Simulation summary

Bi(BF4)F2 in P1, triclinic
functional: r2SCAN+rVV10
density ρ: 5.45 g/cc
ΔE vs. competing phases: 17 meV/atom
cohesive energy per atom: 4.62 eV/atom

Ge2Sb2Se3S2 in P-3m1, trigonal
functional: optB86b-vdW
density ρ: 5.34 g/cc
ΔE vs. competing phases: 21 meV/atom